Calculations on La1 O6 Sb1 Ti1 (P-1, no. 2) with HSEsol yield a volume of 13 A^3/atom. With DFT (r2SCAN), we obtain for Mn8Ga2Al7Sn (Cmcm) a site magnetic moment (max.) of 3.14 μ_B, a spontaneous magnetization of 0.00 T, a magnitude of the spin polarisation of the Fermi-level density of states of 0.00 % and an energy by which FM order is favored over the best competing order of -25 meV per magnetic atom. With DFT-PBEsol, we obtain for NaBa3BiO6 (sodium barium bismuth oxide) (R-3c, no. 167) a ΔHf of -2.2 eV atom⁻¹. With a fit to the RPA's screening (on r2SCAN's bands), we obtain for Ba2LuHfHO5 (Pma2) a range-separation parameter μ of 1.39 Å⁻¹. Calculations on CaSc2Se4 (calcium scandium selenide) (P2/m, no. 10) with HSE06 with spin-orbit coupling yield a difference between the direct and fundamental band gaps (HSE06+SOC) of 0.00 eV and a HSE06 energy gap without minus with spin-orbit interaction of 0.12 eV. With DFT (r2SCAN), we obtain for LaPd6ThSe4S4 (P2/m) a ΔHf of -1.1 eV atom⁻¹. Calculations on a (011) slab of Mn-Sn-Bi compound Mn3SnBi (Pnma, no. 62) with DFT (r2SCAN) (remark: on (011), next to Mn) yield a DFT-r2SCAN energy of side-by-side CO2 dissociation products of -0.89 eV. Calculations on Ti3Os2Cd2 (I4/mmm) with DFT (r2SCAN) (remark: the magnetic order is undecided) yield a site magnetic moment (max.) of 0.33 μ_B, a spontaneous magnetization of 0.00 T, a magnitude of the spin polarisation of the Fermi-level density of states of 0.00 % and an energy by which FM order is favored over the best competing order of -2 meV per magnetic atom.